bare CoSi2(111), ending in a Si-Co-Si trilayer, Co atom (in C2CoNO3; bonded to N and 2 C, and to Si and Co of the surface) of reacted Co(CO)3(NO) (split into C2CoNO3 (on Co and Si) and CO (on Co)), coverage 0.91 per nm²
functional: r2SCAN ΔSCF on r2SCAN+rVV10 geometries
remark: its lab check passed, but had no case like this; other products may be lower; less sure for a transition metal in a compound
core-level Co 2p3/2 binding-energy shift (relative to the substrate's own line): 1.41 eV
initial-state part of the Co 2p3/2 shift (relative to the substrate's own line): 1.46 eV
final-state (screening) part of the Co 2p3/2 shift (relative to the substrate's own line): -0.05 eV

clean Co(0001) surface, surface Co atom (bonded to 9 Co, and to Cl of the adsorbate; 0.1 Å above the adsorbate-free surface's top heavy atom; one of 6 alike) beside reacted MoCl5 (split into Cl4Mo (on Co) and Cl (on Co)), adsorbed at a surface density of 1.19 × 10¹⁴ per cm²
functional: RPBE ΔSCF on r2SCAN+rVV10 geometries
remark: its lab check passed, but had no case like this; other products may be lower; about the mean of a spin-split line
core-level Co 2p3/2 binding-energy shift (relative to the substrate's own line): -0.23 eV